Calculated properties

With HSE06 on r2SCAN+rVV10 geometries, we obtain for Ce-for-Hf substitution at the (010)-plane 180° ferroelectric domain wall in o-phase (Pca2_1) HfO<sub>2</sub> (with the tetragonal pattern kept and the polar layers in register, charge 0, defect at (0, 0, 0) of the non-polar parent's cell, one defect per 53 Å² of wall, wall moving with oxygen staying in its cation tetrahedron) (remark: not checked against measurements) a barrier for the wall to step through the defect (easier direction) of 0.045 eV, a barrier for the wall to step through the defect (harder direction) of 0.277 eV, a highest overall climb for the wall to pass the defect (easier direction) of 0.482 eV, a highest overall climb for the wall to pass the defect (harder direction) of 0.494 eV and a barrier for the same area of wall without the defect of 0.254 eV. Calculations on a defect associate of a vacant Al site and O replacing N at the 180° (10-10) domain boundary in wurtzite-type AlN (the zigzag inversion boundary IDB*, charge -2, defect at (0.333, 0.667, 0) and (0.333, 0.667, -0.5) of the non-polar parent's cell, one defect per 93 Å² of wall, wall moving held flat) with LDA on r2SCAN+rVV10 geometries (remark: not checked against measurements; the defect partly reverses its neighbours; uncorrected for its images' field, which can attract the wall) yield a barrier for the wall to step through the defect (easier direction) of 1.719 eV, a barrier for the wall to step through the defect (harder direction) of 2.142 eV, a highest overall climb for the wall to pass the defect (easier direction) of 3.264 eV and a highest overall climb for the wall to pass the defect (harder direction) of 4.132 eV. With PBEsol on r2SCAN+rVV10 geometries, we obtain for polar orthorhombic Pca2₁ Hf<sub>0.5</sub>Zr<sub>0.5</sub>O<sub>2</sub> with a proton bound to O at the 180° domain wall on (100) (with the tetragonal pattern reversed and the polar layers in register, cations ordered in planes that alternate along c, charge +1, defect at (0.25, 0.75, 0.25) of the non-polar parent's cell, 3-fold O site, one defect per 51 Å² of wall, wall moving with oxygen crossing the cation plane) (remark: not checked against measurements; uncorrected for its images' field, which can attract the wall) a barrier for the wall to step through the defect (easier direction) of 0.015 eV, a barrier for the wall to step through the defect (harder direction) of 0.219 eV, a highest overall climb for the wall to pass the defect (easier direction) of 0.455 eV and a highest overall climb for the wall to pass the defect (harder direction) of 0.470 eV. With LDA on r2SCAN+rVV10 geometries, we obtain for an O vacancy at the 180° domain wall on (010) in polar orthorhombic (Pca2₁) Hf<sub>0.5</sub>Zr<sub>0.5</sub>O<sub>2</sub> (with the tetragonal pattern reversed and the polar layers in register, which is locally Pbca, cations ordered in planes that alternate along c, charge +2, defect at (0.25, 0.25, 0.25) of the non-polar parent's cell, 4-fold O site, one defect per 53 Å² of wall, wall moving with oxygen crossing the cation plane) (remark: not checked against measurements; uncorrected for its images' field, which can attract the wall) a barrier for the wall to step through the defect (easier direction) of 1.149 eV, a barrier for the wall to step through the defect (harder direction) of 1.204 eV, a highest overall climb for the wall to pass the defect (easier direction) of 1.195 eV and a highest overall climb for the wall to pass the defect (harder direction) of 1.272 eV. With r2SCAN+rVV10, we obtain for Y in place of Al at the 180° domain wall on (21-30) in wurtzite AlN (an IDB* with a kink every 2½ cells, whose step moves those kinks, at -2% biaxial strain across the polar axis, charge 0, one defect per 81 Å² of wall) (remark: not checked against measurements) a barrier for the wall to step through the defect (easier direction) of 0.997 eV, a barrier for the wall to step through the defect (harder direction) of 1.045 eV, a highest overall climb for the wall to pass the defect (easier direction) of 1.476 eV, a highest overall climb for the wall to pass the defect (harder direction) of 1.516 eV and a barrier for the same area of wall without the defect of 1.251 eV. With HSE06 on r2SCAN+rVV10 geometries, we obtain for Ti substituting for Al at the 180° domain wall on (10-10) in wurtzite AlN (the zigzag inversion boundary IDB*, charge +1, one defect per 93 Å² of wall, wall moving held flat) (remark: not checked against measurements; uncorrected for its images' field, which can attract the wall) a barrier for the wall to step through the defect (easier direction) of 2.797 eV, a barrier for the wall to step through the defect (harder direction) of 2.835 eV, a highest overall climb for the wall to pass the defect (easier direction) of 3.147 eV and a highest overall climb for the wall to pass the defect (harder direction) of 3.192 eV. With LDA on r2SCAN+rVV10 geometries, we obtain for Sr substituting for Hf paired with an O vacancy at the 180° domain wall on (010) in polar orthorhombic (Pca2₁) Hf<sub>0.5</sub>Zr<sub>0.5</sub>O<sub>2</sub> (with the tetragonal pattern reversed and the polar layers in register, which is locally Pbca, cations ordered in planes that alternate along c, charge 0, defect at (0, 0, 0) and (0.25, -0.25, 0.25) of the non-polar parent's cell, 3-fold O site, one defect per 53 Å² of wall, wall moving with oxygen crossing the cation plane) (remark: not checked against measurements) a barrier for the wall to step through the defect (easier direction) of 0.808 eV, a barrier for the wall to step through the defect (harder direction) of 0.997 eV, a highest overall climb for the wall to pass the defect (easier direction) of 0.882 eV, a highest overall climb for the wall to pass the defect (harder direction) of 0.997 eV and a barrier for the same area of wall without the defect of 0.766 eV. With HSE06 on r2SCAN+rVV10 geometries, we obtain for Y-for-Zr substitution at the (010)-plane 180° ferroelectric domain wall in o-phase (Pca2_1) ZrO<sub>2</sub> (with the tetragonal pattern kept and the polar layers in register, charge -1, defect at (0, 0, 0) of the non-polar parent's cell, one defect per 54 Å² of wall, wall moving with oxygen staying in its cation tetrahedron) (remark: not checked against measurements; uncorrected for its images' field, which can attract the wall) a barrier for the wall to step through the defect (easier direction) of 0.101 eV, a barrier for the wall to step through the defect (harder direction) of 0.224 eV, a highest overall climb for the wall to pass the defect (easier direction) of 0.224 eV and a highest overall climb for the wall to pass the defect (harder direction) of 0.280 eV. Calculations on W-for-Hf substitution at the (010)-plane 180° ferroelectric domain wall in o-phase (Pca2_1) HfO<sub>2</sub> (with the tetragonal pattern kept and the polar layers in register, charge +2, defect at (0, 0, 0) of the non-polar parent's cell, one defect per 53 Å² of wall, wall moving with oxygen staying in its cation tetrahedron) with r2SCAN on r2SCAN+rVV10 geometries (remark: not checked against measurements; uncorrected for its images' field, which can attract the wall) yield a barrier for the wall to step through the defect (easier direction) of 0.440 eV, a barrier for the wall to step through the defect (harder direction) of 0.729 eV, a highest overall climb for the wall to pass the defect (easier direction) of 0.939 eV and a highest overall climb for the wall to pass the defect (harder direction) of 0.940 eV. Calculations on a vacancy of Al at the 180° domain wall on (11-20) in wurtzite AlN (the armchair inversion boundary, charge -3, one defect per 107 Å² of wall, wall moving held flat) with PBEsol on r2SCAN+rVV10 geometries (remark: not checked against measurements; uncorrected for its images' field, which can attract the wall) yield a barrier for the wall to step through the defect (easier direction) of 1.172 eV, a barrier for the wall to step through the defect (harder direction) of 1.173 eV, a highest overall climb for the wall to pass the defect (easier direction) of 2.323 eV and a highest overall climb for the wall to pass the defect (harder direction) of 2.323 eV. With r2SCAN+rVV10, we obtain for Nb substituting for Ga at the 180° domain wall on (21-30) in wurtzite GaN (an IDB* with a kink every 2½ cells, whose step moves those kinks, charge +2, one defect per 87 Å² of wall) (remark: not checked against measurements; uncorrected for its images' field, which can attract the wall) a barrier for the wall to step through the defect (easier direction) of 0.683 eV, a barrier for the wall to step through the defect (harder direction) of 0.686 eV, a highest overall climb for the wall to pass the defect (easier direction) of 1.340 eV and a highest overall climb for the wall to pass the defect (harder direction) of 1.340 eV. With HSE06 on r2SCAN+rVV10 geometries, we obtain for a proton bound to O at the 180° domain wall on (100) in tetragonal PbTiO3 (with a and b clamped to SrTiO3, charge +1, defect at (0.5, 0, 0.5) of the non-polar parent's cell, one defect per 65 Å² of wall, wall moving held flat) (remark: not checked against measurements; uncorrected for its images' field, which can attract the wall; may not be converged with the cell's length) a barrier for the wall to step through the defect (easier direction) of 0.485 eV, a barrier for the wall to step through the defect (harder direction) of 0.485 eV, a highest overall climb for the wall to pass the defect (easier direction) of 0.667 eV and a highest overall climb for the wall to pass the defect (harder direction) of 0.668 eV. Calculations on Al substituting for Zn at the 180° domain wall on (11-20) in wurtzite ZnO (the armchair inversion boundary, charge +1, one defect per 116 Å² of wall, wall moving held flat) with LDA on r2SCAN+rVV10 geometries (remark: not checked against measurements; uncorrected for its images' field, which can attract the wall) yield a barrier for the wall to step through the defect (easier direction) of 1.093 eV, a barrier for the wall to step through the defect (harder direction) of 1.094 eV, a highest overall climb for the wall to pass the defect (easier direction) of 1.106 eV and a highest overall climb for the wall to pass the defect (harder direction) of 1.106 eV. With PBEsol on r2SCAN+rVV10 geometries, we obtain for the Na_Li defect at the (11-20) 180° domain wall in R3c LiNbO<sub>3</sub> (the Y wall, charge 0, defect at (0.25, 0.25, 0.25) of the non-polar parent's rhombohedral cell, one defect per 82 Å² of wall) (remark: not checked against measurements) a barrier for the wall to step through the defect (easier direction) of 0.121 eV, a barrier for the wall to step through the defect (harder direction) of 0.171 eV, a highest overall climb for the wall to pass the defect (easier direction) of 0.196 eV, a highest overall climb for the wall to pass the defect (harder direction) of 0.215 eV and a barrier for the same area of wall without the defect of 0.172 eV. With LDA on r2SCAN+rVV10 geometries, we obtain for S substituting for N at the 180° domain wall on (10-10) in wurtzite AlN (the zigzag inversion boundary IDB*, charge +1, one defect per 93 Å² of wall, wall moving held flat) (remark: not checked against measurements; uncorrected for its images' field, which can attract the wall) a barrier for the wall to step through the defect (easier direction) of 3.267 eV, a barrier for the wall to step through the defect (harder direction) of 3.467 eV, a highest overall climb for the wall to pass the defect (easier direction) of 3.507 eV and a highest overall climb for the wall to pass the defect (harder direction) of 3.580 eV. With PBEsol on r2SCAN+rVV10 geometries, we obtain for La-for-Hf substitution at the (100)-plane 180° ferroelectric domain wall in o-phase (Pca2_1) HfO<sub>2</sub> (with the tetragonal pattern reversed and the polar layers in register, charge -1, defect at (0, 0, 0) of the non-polar parent's cell, one defect per 51 Å² of wall, wall moving with oxygen crossing the cation plane) (remark: not checked against measurements; uncorrected for its images' field, which can attract the wall) a barrier for the wall to step through the defect (easier direction) of 0.045 eV, a barrier for the wall to step through the defect (harder direction) of 0.297 eV, a highest overall climb for the wall to pass the defect (easier direction) of 0.510 eV and a highest overall climb for the wall to pass the defect (harder direction) of 0.550 eV. Calculations on co-substituted Mg_Al–O_N pair at the 180° (11-20) DW in wurtzite-phase AlN (the armchair inversion boundary, charge 0, defect at (0.333, 0.667, 0) and (0.333, 0.667, -0.5) of the non-polar parent's cell, one defect per 107 Å² of wall, wall moving held flat) with r2SCAN on r2SCAN+rVV10 geometries (remark: not checked against measurements) yield a barrier for the wall to step through the defect (easier direction) of 1.637 eV, a barrier for the wall to step through the defect (harder direction) of 1.922 eV, a highest overall climb for the wall to pass the defect (easier direction) of 2.130 eV, a highest overall climb for the wall to pass the defect (harder direction) of 2.628 eV and a barrier for the same area of wall without the defect of 2.048 eV. Calculations on Sr in place of Zr at the 180° domain wall on (010) in polar orthorhombic (Pca21) ZrO2 (with the tetragonal pattern kept and the polar layers in register, charge -2, defect at (0, 0, 0) of the non-polar parent's cell, one defect per 54 Å² of wall, wall moving with oxygen staying in its cation tetrahedron) with LDA on r2SCAN+rVV10 geometries (remark: not checked against measurements; the periodic cell distorts the wall's potential step; the wall slides freely from some places; uncorrected for its images' field, which can attract the wall) yield a barrier for the wall to step through the defect (easier direction) of 0.069 eV, a barrier for the wall to step through the defect (harder direction) of 0.158 eV, a highest overall climb for the wall to pass the defect (easier direction) of 0.443 eV and a highest overall climb for the wall to pass the defect (harder direction) of 0.482 eV. Calculations on a missing O atom at the 180° domain boundary on (100) in tetragonal BaTiO<sub>3</sub> (with a and b clamped to SrTiO3, charge +2, defect at (0.5, 0.5, 0) of the non-polar parent's cell, one defect per 65 Å² of wall, wall moving held flat) with r2SCAN+rVV10 (remark: not checked against measurements; the defect partly reverses its neighbours; uncorrected for its images' field, which can attract the wall) yield a barrier for the wall to step through the defect (easier direction) of 0.158 eV, a barrier for the wall to step through the defect (harder direction) of 0.158 eV, a highest overall climb for the wall to pass the defect (easier direction) of 0.329 eV and a highest overall climb for the wall to pass the defect (harder direction) of 0.330 eV. Calculations on a vacancy of O at the 180° domain wall on (010) in polar orthorhombic (Pca21) HfO2 (with the tetragonal pattern kept and the polar layers in register, charge +1, defect at (0.25, 0.75, 0.25) of the non-polar parent's cell, 3-fold O site, one defect per 53 Å² of wall, wall moving with oxygen staying in its cation tetrahedron) with PBEsol on r2SCAN+rVV10 geometries (remark: not checked against measurements; a lower form on the path isn't counted; uncorrected for its images' field, which can attract the wall) yield a barrier for the wall to step through the defect (easier direction) of 0.028 eV, a barrier for the wall to step through the defect (harder direction) of 0.028 eV, a highest overall climb for the wall to pass the defect (easier direction) of 0.299 eV and a highest overall climb for the wall to pass the defect (harder direction) of 0.305 eV. Calculations on Y-for-Hf substitution at the (010)-plane 180° ferroelectric domain wall in o-phase (Pca2_1) Hf<sub>0.5</sub>Zr<sub>0.5</sub>O<sub>2</sub> (with the tetragonal pattern reversed and the polar layers in register, which is locally Pbca, cations ordered in planes that alternate along c, charge -1, defect at (0, 0, 0) of the non-polar parent's cell, one defect per 53 Å² of wall, wall moving with oxygen crossing the cation plane) with LDA on r2SCAN+rVV10 geometries (remark: not checked against measurements; uncorrected for its images' field, which can attract the wall) yield a barrier for the wall to step through the defect (easier direction) of 0.822 eV, a barrier for the wall to step through the defect (harder direction) of 0.867 eV, a highest overall climb for the wall to pass the defect (easier direction) of 0.832 eV and a highest overall climb for the wall to pass the defect (harder direction) of 0.869 eV. Calculations on Si-for-Hf substitution at the (010)-plane 180° ferroelectric domain wall in o-phase (Pca2_1) HfO<sub>2</sub> (with the tetragonal pattern reversed and the polar layers in register, which is locally Pbca, at +1% biaxial strain across the polar axis, charge 0, defect at (0, 0, 0) of the non-polar parent's cell, one defect per 53 Å² of wall, wall moving with oxygen crossing the cation plane) with PBEsol on r2SCAN+rVV10 geometries (remark: not checked against measurements; a lower path may be missing) yield a barrier for the wall to step through the defect (easier direction) of 0.732 eV, a barrier for the wall to step through the defect (harder direction) of 1.171 eV, a highest overall climb for the wall to pass the defect (easier direction) of 1.323 eV and a highest overall climb for the wall to pass the defect (harder direction) of 1.324 eV. Calculations on B substituting for Al at the 180° domain wall on (10-10) in wurtzite AlN (the zigzag inversion boundary IDB*, at +4% biaxial strain across the polar axis, charge 0, one defect per 94 Å² of wall, wall moving held flat) with r2SCAN on r2SCAN+rVV10 geometries (remark: not checked against measurements; the path didn't fully converge) yield a barrier for the wall to step through the defect (easier direction) of 1.947 eV, a barrier for the wall to step through the defect (harder direction) of 1.966 eV, a highest overall climb for the wall to pass the defect (easier direction) of 2.096 eV and a highest overall climb for the wall to pass the defect (harder direction) of 2.096 eV. Calculations on the Hf_Nb defect at the (11-20) 180° domain wall in R3c LiNbO<sub>3</sub> (the Y wall, charge -1, defect at (0.5, 0.5, 0.5) of the non-polar parent's rhombohedral cell, one defect per 82 Å² of wall) with r2SCAN on r2SCAN+rVV10 geometries (remark: not checked against measurements; uncorrected for its images' field, which can attract the wall) yield a barrier for the wall to step through the defect (easier direction) of 0.114 eV, a barrier for the wall to step through the defect (harder direction) of 0.115 eV, a highest overall climb for the wall to pass the defect (easier direction) of 0.334 eV and a highest overall climb for the wall to pass the defect (harder direction) of 0.335 eV. With r2SCAN on r2SCAN+rVV10 geometries, we obtain for Si-for-Hf substitution at the (110)-plane 180° ferroelectric domain wall in o-phase (Pca2_1) Hf<sub>0.5</sub>Zr<sub>0.5</sub>O<sub>2</sub> (with the tetragonal pattern reversed and the polar layers in register, cations ordered in planes that alternate along c, charge 0, defect at (0.5, 0.5, 0) of the non-polar parent's cell, one defect per 74 Å² of wall, wall moving with oxygen crossing the cation plane) (remark: not checked against measurements; depends on the cell's width; a well on the path isn't counted) a barrier for the wall to step through the defect (easier direction) of 0.424 eV, a barrier for the wall to step through the defect (harder direction) of 0.662 eV, a highest overall climb for the wall to pass the defect (easier direction) of 0.681 eV and a highest overall climb for the wall to pass the defect (harder direction) of 1.060 eV. Calculations on In substituting for Ga at the 180° domain wall on (10-10) in wurtzite GaN (the zigzag inversion boundary IDB*, charge 0, one defect per 99 Å² of wall, wall moving held flat) with HSE06 on r2SCAN+rVV10 geometries (remark: not checked against measurements) yield a barrier for the wall to step through the defect (easier direction) of 3.567 eV, a barrier for the wall to step through the defect (harder direction) of 3.633 eV, a highest overall climb for the wall to pass the defect (easier direction) of 3.663 eV, a highest overall climb for the wall to pass the defect (harder direction) of 3.670 eV and a barrier for the same area of wall without the defect of 3.425 eV. Calculations on F-for-O substitution at the (010)-plane 180° ferroelectric domain wall in o-phase (Pca2_1) Hf<sub>0.5</sub>Zr<sub>0.5</sub>O<sub>2</sub> (with the tetragonal pattern reversed and the polar layers in register, which is locally Pbca, cations ordered in planes that alternate along c, charge +1, defect at (0.25, 0.25, 0.25) of the non-polar parent's cell, 4-fold O site, one defect per 53 Å² of wall, wall moving with oxygen crossing the cation plane) with LDA on r2SCAN+rVV10 geometries (remark: not checked against measurements; uncorrected for its images' field, which can attract the wall) yield a barrier for the wall to step through the defect (easier direction) of 0.847 eV, a barrier for the wall to step through the defect (harder direction) of 0.870 eV, a highest overall climb for the wall to pass the defect (easier direction) of 0.869 eV and a highest overall climb for the wall to pass the defect (harder direction) of 0.884 eV. Calculations on Gd-for-Hf substitution at the (010)-plane 180° ferroelectric domain wall in o-phase (Pca2_1) HfO<sub>2</sub> (with the tetragonal pattern reversed and the polar layers in register, which is locally Pbca, charge -1, defect at (0, 0, 0) of the non-polar parent's cell, one defect per 53 Å² of wall, wall moving with oxygen crossing the cation plane) with r2SCAN+rVV10 (remark: not checked against measurements; uncorrected for its images' field, which can attract the wall) yield a barrier for the wall to step through the defect (easier direction) of 0.880 eV, a barrier for the wall to step through the defect (harder direction) of 0.937 eV, a highest overall climb for the wall to pass the defect (easier direction) of 0.912 eV and a highest overall climb for the wall to pass the defect (harder direction) of 0.965 eV. Calculations on Ge substituting for Al at the 180° domain wall on (10-10) in wurtzite AlN (the zigzag inversion boundary IDB*, charge +1, one defect per 185 Å² of wall, wall moving held flat) with PBEsol on r2SCAN+rVV10 geometries (remark: not checked against measurements; uncorrected for its images' field, which can attract the wall) yield a barrier for the wall to step through the defect (easier direction) of 5.607 eV, a barrier for the wall to step through the defect (harder direction) of 5.730 eV, a highest overall climb for the wall to pass the defect (easier direction) of 5.713 eV and a highest overall climb for the wall to pass the defect (harder direction) of 5.730 eV. Calculations on N in place of O at the 180° domain wall on (11-20) in R3c LiNbO3 (the Y wall, charge -1, defect at (0.875, 0.25, 0.625) of the non-polar parent's rhombohedral cell, one defect per 82 Å² of wall) with r2SCAN on r2SCAN+rVV10 geometries (remark: not checked against measurements; uncorrected for its images' field, which can attract the wall) yield a barrier for the wall to step through the defect (easier direction) of 0.185 eV, a barrier for the wall to step through the defect (harder direction) of 0.189 eV, a highest overall climb for the wall to pass the defect (easier direction) of 0.296 eV and a highest overall climb for the wall to pass the defect (harder direction) of 0.297 eV. Calculations on N-for-O substitution at the (010)-plane 180° ferroelectric domain wall in o-phase (Pca2_1) ZrO<sub>2</sub> (with the tetragonal pattern reversed and the polar layers in register, which is locally Pbca, charge -1, defect at (0.25, 0.75, 0.25) of the non-polar parent's cell, 3-fold O site, one defect per 54 Å² of wall, wall moving with oxygen crossing the cation plane) with r2SCAN+rVV10 (remark: not checked against measurements; uncorrected for its images' field, which can attract the wall) yield a barrier for the wall to step through the defect (easier direction) of 0.616 eV, a barrier for the wall to step through the defect (harder direction) of 0.662 eV, a highest overall climb for the wall to pass the defect (easier direction) of 0.707 eV and a highest overall climb for the wall to pass the defect (harder direction) of 0.719 eV. With LDA on r2SCAN+rVV10 geometries, we obtain for Mg substituting for Al at the 180° domain wall on (21-30) in wurtzite AlN (an IDB* with a kink every 2½ cells, whose step moves those kinks, at -2% biaxial strain across the polar axis, charge -1, one defect per 81 Å² of wall) (remark: not checked against measurements; uncorrected for its images' field, which can attract the wall) a barrier for the wall to step through the defect (easier direction) of 1.094 eV, a barrier for the wall to step through the defect (harder direction) of 1.104 eV, a highest overall climb for the wall to pass the defect (easier direction) of 1.370 eV and a highest overall climb for the wall to pass the defect (harder direction) of 1.402 eV.